{"formula": "TiWCr2N2", "sg": "P4mm", "xc": "r2SCAN meta-GGA", "unit cell dimension a [Å]": 2.940, "c-axis length [Å]": 7.217}
{"formula": "hexagonal Ta₃CrSe₈", "sg": "P-6m2, No. 187", "case": "Sb_Ta (site 2 of 2), 1 in every 9 substituted", "xc": "rVV10", "remark": "not the ground state", "unit cell dimension a [Å]": 3.538, "c-axis length [Å]": 25.29, "average nearest-neighbor distance at the 6-coordinate dopant site [Å]": 2.865, "volumetric strain based on volume per atom [%]": 2.598}
{"formula": "Cu2HgSiS4", "sg": "Pmn21", "case": "Sn substituting for Hg, 1 in 4", "xc": "HSE06 hybrid DFT", "unit cell dimension a [Å]": 7.846, "cell parameter along the b axis [Å]": 6.441, "c-axis length [Å]": 6.272, "average nearest-neighbor distance at the 4-coordinate dopant site [Å]": 2.756, "volumetric strain based on volume per atom [%]": 1.347}
{"formula": "tetragonal InAsS₄", "sg": "I-4, No. 82", "case": "Ge_As, 1 in every 5 substituted", "xc": "r2SCAN meta-GGA", "unit cell dimension a [Å]": 5.766, "c-axis length [Å]": 9.452, "average nearest-neighbor distance at the 4-coordinate dopant site [Å]": 2.212, "volumetric strain based on volume per atom [%]": -0.548}
{"formula": "orthorhombic Pb₃Ti₂SnO₉", "sg": "Pmm2, No. 25", "xc": "r2SCAN meta-GGA", "unit cell dimension a [Å]": 3.967, "cell parameter along the b axis [Å]": 11.83, "c-axis length [Å]": 4.193}
{"formula": "hexagonal MnAl₅", "sg": "P6₃22, No. 182", "xc": "GGA-PBEsol", "unit cell dimension a [Å]": 4.758, "c-axis length [Å]": 8.675}
{"formula": "zinc blende aluminum phosphide", "case": "B_Al, 1 in every 27 substituted", "xc": "r2SCAN meta-GGA", "unit cell dimension a [Å]": 5.447, "average nearest-neighbor distance at the 4-coordinate dopant site [Å]": 2.091, "volumetric strain based on volume per atom [%]": -1.776}
{"formula": "stannite copper cadmium tin selenide", "case": "Ni_Sn, 1 in every 4 substituted", "xc": "r2SCAN meta-GGA", "unit cell dimension a [Å]": 5.803, "c-axis length [Å]": 11.35, "average nearest-neighbor distance at the 4-coordinate dopant site [Å]": 2.344, "volumetric strain based on volume per atom [%]": -2.850}
{"formula": "orthorhombic IrRhGe₄", "sg": "Fddd, No. 70", "case": "As_Ge, 1 in every 16 substituted", "xc": "GGA-PBEsol", "unit cell dimension a [Å]": 8.325, "cell parameter along the b axis [Å]": 8.353, "c-axis length [Å]": 11.75, "average nearest-neighbor distance at the 4-coordinate dopant site [Å]": 2.536, "volumetric strain based on volume per atom [%]": 0.144}
{"formula": "orthorhombic CBTSe", "sg": "Ama2, No. 40", "case": "In_Sn, 1 in every 4 substituted", "xc": "r2SCAN meta-GGA", "unit cell dimension a [Å]": 11.02, "cell parameter along the b axis [Å]": 11.42, "c-axis length [Å]": 6.791, "average nearest-neighbor distance at the 4-coordinate dopant site [Å]": 2.595, "volumetric strain based on volume per atom [%]": -0.037}
{"formula": "orthorhombic RuCoNi", "sg": "Pmm2, No. 25", "xc": "GGA-PBEsol", "unit cell dimension a [Å]": 2.573, "cell parameter along the b axis [Å]": 3.558, "c-axis length [Å]": 7.525, "ρ [g/cm^3]": 10.54, "mean distance to the closest neighbouring atom [Å]": 2.428, "smallest interatomic separation [Å]": 2.378}
{"formula": "L12 Fe₃Pt", "sg": "Pm-3m, No. 221", "case": "Zn_Pt, 25% Zn doping", "xc": "GGA-PBEsol", "unit cell dimension a [Å]": 3.653, "average nearest-neighbor distance at the 12-coordinate dopant site [Å]": 2.562, "volumetric strain based on volume per atom [%]": -1.638}
{"formula": "TaV5W6", "sg": "Immm", "xc": "r2SCAN meta-GGA", "unit cell dimension a [Å]": 4.388, "cell parameter along the b axis [Å]": 6.196, "c-axis length [Å]": 13.10, "ρ [g/cm^3]": 14.35, "mean distance to the closest neighbouring atom [Å]": 2.644, "smallest interatomic separation [Å]": 2.622}
{"formula": "1T-tantalum disulfide", "sg": "P-3m1, No. 164", "case": "Zn_Ta, 5.56% Zn doping", "xc": "r2SCAN+D3(BJ)", "unit cell dimension a [Å]": 3.383, "c-axis length [Å]": 5.899, "average nearest-neighbor distance at the 6-coordinate dopant site [Å]": 2.485, "volumetric strain based on volume per atom [%]": 0.874}
{"formula": "tetragonal HfAuAg", "sg": "I4mm, No. 107", "xc": "r2SCAN meta-GGA", "unit cell dimension a [Å]": 3.536, "c-axis length [Å]": 8.797}
{"formula": "Rb2AcOsO6", "sg": "Fm-3m", "xc": "r2SCAN meta-GGA", "unit cell dimension a [Å]": 8.708, "ρ [g/cm^3]": 6.883, "mean distance to the closest neighbouring atom [Å]": 2.183, "smallest interatomic separation [Å]": 1.881}